[r2SCAN meta-GGA] V₆MoFe [Pm3̄, cubic]: DOS within ~0.4 eV of E_F = 1.030 states/eV per atom